Computed values

Q: What does r²SCAN give for intermetallic MoPd6Cu (No. 123) (remark: metallic, and in good metals electrons carry most of the heat)?
A: The bulk over shear modulus is 2.63, the longitudinal sound speed is 5.10 km/s, the transverse sound speed is 2.56 km/s, the mean sound speed is 2.87 km/s, the Debye temperature is 351 K and the minimum lattice thermal conductivity is 0.96 W/(m K).

Q: What does r²SCAN give for La2RuCuN (P4/mmm) (remark: metallic, and in good metals electrons carry most of the heat)?
A: The bulk over shear modulus is 2.48, the longitudinal sound speed is 4.69 km/s, the transverse sound speed is 2.40 km/s, the mean sound speed is 2.69 km/s, the Debye temperature is 291 K and the minimum lattice thermal conductivity is 0.70 W/(m K).

Task: estimate the r²SCAN result for intermetallic HfIn2Ga (No. 139) (remark: metallic, and in good metals electrons carry most of the heat).
Answer: bulk over shear modulus 1.59, longitudinal sound speed 4.26 km/s, transverse sound speed 2.49 km/s, mean sound speed 2.76 km/s, Debye temperature 302 K and minimum lattice thermal conductivity 0.69 W/(m K)

Task: estimate the r²SCAN result for intermetallic Ca2MgCu4Ga3 (No. 115) (remark: metallic, and in good metals electrons carry most of the heat).
Answer: bulk over shear modulus 3.11, longitudinal sound speed 4.42 km/s, transverse sound speed 2.10 km/s, mean sound speed 2.36 km/s, Debye temperature 268 K and minimum lattice thermal conductivity 0.70 W/(m K)

Q: What does r2SCAN+U give for NiAlIrO6 (nickel aluminum iridium oxide) (No. 163) (remark: metallic, and in good metals electrons carry most of the heat)?
A: The bulk over shear modulus is 1.76, the longitudinal sound speed is 6.35 km/s, the transverse sound speed is 3.61 km/s, the mean sound speed is 4.01 km/s, the Debye temperature is 557 K and the minimum lattice thermal conductivity is 1.6 W/(m K).

Q: What does r2SCAN+rVV10 give for MnGaSn2S5 (Cmc21) (remark: metallic, and in good metals electrons carry most of the heat)?
A: The bulk over shear modulus is 1.57, the longitudinal sound speed is 3.38 km/s, the transverse sound speed is 1.99 km/s, the mean sound speed is 2.20 km/s, the Debye temperature is 235 K and the minimum lattice thermal conductivity is 0.53 W/(m K).

Task: estimate the r²SCAN result for Ge2 Hf1 O9 Sr3 (No. 164).
Answer: bulk over shear modulus 1.53, longitudinal sound speed 7.11 km/s, transverse sound speed 4.20 km/s, mean sound speed 4.65 km/s, Debye temperature 606 K and minimum lattice thermal conductivity 1.7 W/(m K)

Q: What does r²SCAN give for ReGaSi (P4/nmm)?
A: The bulk over shear modulus is 1.29, the longitudinal sound speed is 6.23 km/s, the transverse sound speed is 3.85 km/s, the mean sound speed is 4.24 km/s, the Debye temperature is 529 K and the minimum lattice thermal conductivity is 1.4 W/(m K).

Q: What does r²SCAN give for SrSc2Pd3 (P4/mmm) (remark: metallic, and in good metals electrons carry most of the heat)?
A: The bulk over shear modulus is 2.78, the longitudinal sound speed is 4.21 km/s, the transverse sound speed is 2.08 km/s, the mean sound speed is 2.33 km/s, the Debye temperature is 255 K and the minimum lattice thermal conductivity is 0.63 W/(m K).

Q: What does r²SCAN give for CaPd5Ge2 (calcium palladium germanide) (No. 71) (remark: metallic, and in good metals electrons carry most of the heat)?
A: The bulk over shear modulus is 2.80, the longitudinal sound speed is 4.57 km/s, the transverse sound speed is 2.25 km/s, the mean sound speed is 2.53 km/s, the Debye temperature is 291 K and the minimum lattice thermal conductivity is 0.76 W/(m K).

Q: What does r²SCAN give for intermetallic Mn3Sn2 (No. 166) (remark: metallic, and in good metals electrons carry most of the heat)?
A: The bulk over shear modulus is 1.04, the longitudinal sound speed is 3.92 km/s, the transverse sound speed is 2.55 km/s, the mean sound speed is 2.79 km/s, the Debye temperature is 313 K and the minimum lattice thermal conductivity is 0.71 W/(m K).

Q: What does r²SCAN give for intermetallic FePd4Cu4 (No. 139) (remark: metallic, and in good metals electrons carry most of the heat)?
A: The bulk over shear modulus is 2.91, the longitudinal sound speed is 4.96 km/s, the transverse sound speed is 2.41 km/s, the mean sound speed is 2.70 km/s, the Debye temperature is 341 K and the minimum lattice thermal conductivity is 0.97 W/(m K).

Q: What does r2SCAN+rVV10 give for As3 Ga3 In2 S3 (No. 25)?
A: The bulk over shear modulus is 2.01, the longitudinal sound speed is 4.02 km/s, the transverse sound speed is 2.20 km/s, the mean sound speed is 2.45 km/s, the Debye temperature is 252 K and the minimum lattice thermal conductivity is 0.56 W/(m K).

Task: estimate the r²SCAN result for SmScSi (I4/mmm) (remark: metallic, and in good metals electrons carry most of the heat).
Answer: bulk over shear modulus 1.46, longitudinal sound speed 5.25 km/s, transverse sound speed 3.14 km/s, mean sound speed 3.48 km/s, Debye temperature 360 K and minimum lattice thermal conductivity 0.78 W/(m K)

Q: What does r²SCAN give for ZrMnC (P-62m) (remark: metallic, and in good metals electrons carry most of the heat)?
A: The bulk over shear modulus is 1.93, the longitudinal sound speed is 6.57 km/s, the transverse sound speed is 3.64 km/s, the mean sound speed is 4.05 km/s, the Debye temperature is 523 K and the minimum lattice thermal conductivity is 1.4 W/(m K).

Task: estimate the r²SCAN result for Ca2MgP2 (calcium magnesium phosphide) (No. 36).
Answer: bulk over shear modulus 1.51, longitudinal sound speed 6.53 km/s, transverse sound speed 3.87 km/s, mean sound speed 4.29 km/s, Debye temperature 445 K and minimum lattice thermal conductivity 0.97 W/(m K)

Task: estimate the r²SCAN result for intermetallic La4NiIn (No. 11) (remark: metallic, and in good metals electrons carry most of the heat).
Answer: bulk over shear modulus 2.94, longitudinal sound speed 2.65 km/s, transverse sound speed 1.28 km/s, mean sound speed 1.44 km/s, Debye temperature 137 K and minimum lattice thermal conductivity 0.30 W/(m K)

Q: What does r2SCAN+U give for CuCr3O8 (copper chromium oxide) (No. 12)?
A: The bulk over shear modulus is 2.09, the longitudinal sound speed is 5.25 km/s, the transverse sound speed is 2.84 km/s, the mean sound speed is 3.17 km/s, the Debye temperature is 415 K and the minimum lattice thermal conductivity is 1.2 W/(m K).

Q: What does r²SCAN give for TiTaMoRh (F-43m) (remark: metallic, and in good metals electrons carry most of the heat)?
A: The bulk over shear modulus is 2.18, the longitudinal sound speed is 5.68 km/s, the transverse sound speed is 3.03 km/s, the mean sound speed is 3.39 km/s, the Debye temperature is 403 K and the minimum lattice thermal conductivity is 1.0 W/(m K).

Q: What does r2SCAN+rVV10 give for As1 Ba1 Se3 (No. 14)?
A: The bulk over shear modulus is 2.39, the longitudinal sound speed is 2.95 km/s, the transverse sound speed is 1.53 km/s, the mean sound speed is 1.71 km/s, the Debye temperature is 163 K and the minimum lattice thermal conductivity is 0.35 W/(m K).

Task: estimate the r²SCAN result for Ge1 N2 Sr2 (No. 64) (remark: metallic, and in good metals electrons carry most of the heat).
Answer: bulk over shear modulus 1.75, longitudinal sound speed 4.92 km/s, transverse sound speed 2.80 km/s, mean sound speed 3.12 km/s, Debye temperature 349 K and minimum lattice thermal conductivity 0.83 W/(m K)

Task: estimate the r2SCAN+rVV10 result for Ba3In2P4 (barium indium phosphide) (No. 58).
Answer: bulk over shear modulus 1.65, longitudinal sound speed 4.11 km/s, transverse sound speed 2.38 km/s, mean sound speed 2.64 km/s, Debye temperature 253 K and minimum lattice thermal conductivity 0.51 W/(m K)

Q: What does r²SCAN give for Sr3CaGa2 (Immm) (remark: metallic, and in good metals electrons carry most of the heat)?
A: The bulk over shear modulus is 2.09, the longitudinal sound speed is 3.30 km/s, the transverse sound speed is 1.78 km/s, the mean sound speed is 1.99 km/s, the Debye temperature is 179 K and the minimum lattice thermal conductivity is 0.35 W/(m K).

Task: estimate the r²SCAN result for SrRh4Sb12 (Im-3) (remark: metallic, and in good metals electrons carry most of the heat).
Answer: bulk over shear modulus 1.91, longitudinal sound speed 4.47 km/s, transverse sound speed 2.48 km/s, mean sound speed 2.76 km/s, Debye temperature 284 K and minimum lattice thermal conductivity 0.62 W/(m K)

Q: What does r²SCAN give for CaMg8Cu4 (I4/mmm) (remark: metallic, and in good metals electrons carry most of the heat)?
A: The bulk over shear modulus is 2.12, the longitudinal sound speed is 5.20 km/s, the transverse sound speed is 2.80 km/s, the mean sound speed is 3.12 km/s, the Debye temperature is 350 K and the minimum lattice thermal conductivity is 0.85 W/(m K).

Q: What does r²SCAN give for intermetallic NiCu (No. 51) (remark: metallic, and in good metals electrons carry most of the heat)?
A: The bulk over shear modulus is 2.81, the longitudinal sound speed is 5.46 km/s, the transverse sound speed is 2.68 km/s, the mean sound speed is 3.01 km/s, the Debye temperature is 404 K and the minimum lattice thermal conductivity is 1.2 W/(m K).

Task: estimate the r2SCAN+rVV10 result for C6H5AsN2S2 (No. 2).
Answer: bulk over shear modulus 2.63, longitudinal sound speed 2.97 km/s, transverse sound speed 1.49 km/s, mean sound speed 1.68 km/s, Debye temperature 215 K and minimum lattice thermal conductivity 0.62 W/(m K)

Task: estimate the r²SCAN result for Ti2FePtSb2 (titanium iron platinum antimonide) (No. 122).
Answer: bulk over shear modulus 2.26, longitudinal sound speed 5.25 km/s, transverse sound speed 2.77 km/s, mean sound speed 3.10 km/s, Debye temperature 350 K and minimum lattice thermal conductivity 0.86 W/(m K)

Task: estimate the r2SCAN+rVV10 result for C6H16Cl6N4O4Re (No. 2).
Answer: bulk over shear modulus 2.34, longitudinal sound speed 3.48 km/s, transverse sound speed 1.82 km/s, mean sound speed 2.04 km/s, Debye temperature 269 K and minimum lattice thermal conductivity 0.78 W/(m K)

Task: estimate the r2SCAN+rVV10 result for C10H8MnN6O4S2 (No. 2).
Answer: bulk over shear modulus 2.67, longitudinal sound speed 3.74 km/s, transverse sound speed 1.87 km/s, mean sound speed 2.09 km/s, Debye temperature 279 K and minimum lattice thermal conductivity 0.83 W/(m K)

Q: What does r²SCAN give for Li3ScRh2O6 (lithium scandium rhodium oxide) (No. 12)?
A: The bulk over shear modulus is 2.07, the longitudinal sound speed is 6.21 km/s, the transverse sound speed is 3.37 km/s, the mean sound speed is 3.76 km/s, the Debye temperature is 528 K and the minimum lattice thermal conductivity is 1.6 W/(m K).

Q: What does r2SCAN+rVV10 give for ZrSnSe3 (C2/m)?
A: The bulk over shear modulus is 1.96, the longitudinal sound speed is 3.12 km/s, the transverse sound speed is 1.72 km/s, the mean sound speed is 1.92 km/s, the Debye temperature is 186 K and the minimum lattice thermal conductivity is 0.39 W/(m K).